Simulation summary

Li3Ba2TaN4 in C2/c, (001) surface, 19.2 Å film by HSE06 => ionization potential 3.44 eV
La$_{2}$Cu$_{6}$P$_{3}$ in P-62m, (10-10) surface plane, 6.2 Å slab by LDA => density of states within about 0.2 eV of the Fermi level 0.342 states/eV per atom
ZnVO$_{3}$ in Cmcm, (010) surface plane, 20.3 Å slab by r²SCAN+rVV10 => largest spin moment on one atom 0.787 μB
CaPd$_{2}$Ga$_{3}$ in P6/mmm by PBEsol => density of states within about 0.4 eV of the Fermi level 0.432 states/eV per atom
TaW$_{2}$SnS$_{8}$ in Imm2, point defect $\mathrm{F_{i}}^{0}$, 24-atom host supercell by HISS (remark: doubtful: the cells may differ in a second way, such as a distortion that only some of them made, so their differences needn't come from the stated change) => density of states within about 0.4 eV of the Fermi level 0.047 states/eV per atom
TiVZn4 in P4/mmm, (110) surface, 3.8 Å film by PBEsol+SOC => calculated band gap 0.00 eV
BaGa$_{5}$, thin (10-10)-oriented layer, ≈8 Å thick, Ga → Al substitution at the outermost Ga sites by rMS-RPBEl => calculated band gap 0.00 eV
Ba$_{2}$ZrTiO$_{6}$ in Fm-3m, point defect $\mathrm{In_{Ti}}$, substitution level 1/4 by BEEF-vdW => substitution energy 6.64 eV